First-principles data

## SrO3 [Aea2], (100) surface, 11.7 Å film
PBEsol results
valence band maximum below the vacuum level: 4.06 eV

## trigonal AlInAsSb [P3m1], (11-20) facet, 6.5 Å film
r²SCAN results
valence band maximum below the vacuum level: 5.26 eV

## Bi2Sb2Te3Se3, two-dimensional structure
r²SCAN results
remark: doubtful
valence band maximum below the vacuum level: 5.43 eV

## IrSbTe [P213], (001) surface, 9.6 Å film
r²SCAN results
valence band maximum below the vacuum level: 4.89 eV

## monoclinic RhTeBr [P2_1/m], two-dimensional structure, 2 layers
r2SCAN+D3(BJ) results
valence band maximum below the vacuum level: 6.10 eV

## rhombohedral PbZnF6 [R-3], (10-10) facet, 7.6 Å film
vdW-DF3-opt2 results
valence band maximum below the vacuum level: 8.76 eV

## monoclinic V2Co2O7 [C2/m], (010) facet, 12.7 Å film
HSE06 results
remark: doubtful
valence band maximum below the vacuum level: 7.15 eV

## orthorhombic Sn2PbTe3 [Immm], (010) facet, 12.7 Å film
PBEsol results
valence band maximum below the vacuum level: 4.18 eV

## orthorhombic GaInAs2 [Pmc2_1], (010) facet, 14.4 Å film
MGGAC results
valence band maximum below the vacuum level: 5.40 eV

## hexagonal CuBa2LiP2 [P-6m2], (11-20) facet, 8.6 Å film
HISS results
valence band maximum below the vacuum level: 3.40 eV

## CdZnS2 [I-42d], (110) surface, 6.0 Å film
PBEsol results
valence band maximum below the vacuum level: 5.95 eV

## trigonal GaB3N3P [P3m1], (11-20) facet, 7.2 Å film
optPBE-vdW results
valence band maximum below the vacuum level: 4.92 eV

## tetragonal CdF2 [P4_2/mnm], (110) facet, 14.5 Å film
BEEF-vdW results
valence band maximum below the vacuum level: 8.43 eV
measured: CdF2 (Fm-3m): ionisation energy = 11.7 eV (photoemission threshold, UPS)

## monoclinic Nb2CaO6 [C2/m], (010) facet, 7.6 Å film
HSE12s results
valence band maximum below the vacuum level: 7.93 eV

## tetragonal AgKSe [P4/nmm], (100) facet, 4.4 Å film
PBEsol results
valence band maximum below the vacuum level: 2.49 eV

## monoclinic MgSb2F8 [C2/m], two-dimensional structure, 1 layer
SCAN+rVV10 results
valence band maximum below the vacuum level: 7.20 eV